- InCd2AgSe4 (Pmn2_1, No. 31), temperature: 300, carriers: electrons, doping: 19: DFT (r2SCAN) μ_e (AMSET, 300 K, second-best axis) 640 cm²/(V s), polar optical phonon (POP) fraction of intrinsic electron scattering at 300 K 95 %, intrinsic electron–polar-phonon scattering rate at 300 K 25.9 per ps, electron mobility at n = 10¹⁹ cm⁻³ and 300 K (AMSET) 536 cm²/(V s), electrical conductivity σ calculated with AMSET for 10¹⁹ cm⁻³ electron doping at 300 K 859 S/cm, zT_max (n-type, 300 K, assumed κ_lat) 0.14
- I-aurous bromide (I4_1/amd, No. 141), temperature: 300, carriers: electrons, doping: 19: DFT (r2SCAN) μ_e (AMSET, 300 K, second-best axis) 464 cm²/(V s), polar optical phonon (POP) fraction of intrinsic electron scattering at 300 K 90 %, electron mobility at n = 10¹⁹ cm⁻³ and 300 K (AMSET) 222 cm²/(V s), electrical conductivity σ calculated with AMSET for 10¹⁹ cm⁻³ electron doping at 300 K 355 S/cm, electron deformation potential 1.9 eV, electronic relative permittivity ε_el provided to AMSET 5.1